Computed values

At the GGA-PBEsol level, AgCl2Na (space group P3m1, trigonal) shows an energy of formation of -1.13 eV/atom.